A C atom (in C12H21O5Ti; bonded to 3 H and C; C-C 1.51 Å; one of 4 alike) of the adsorbed product of the step O-Ti(C5Me5)(OMe)2* + O3 → O-Ti(OMe)2(C5Me5O3)* (earlier: Ti(C5Me5)(OMe)3 binds at O-H and loses OMe as MeOH) on (101) face of alpha-cristobalite SiO₂ carrying 4.9 hydroxyls per square nanometre as single silanols (coverage 0.61 per nm²) was studied in HSE06 ΔSCF on r2SCAN+rVV10 geometries (remark: its lab check passed, but had no case like this; the product may have lower forms), where its C 1s BE (vs. E_vac of the adsorbate-free surface, one-point calibration to experiment) equals 290.28 eV.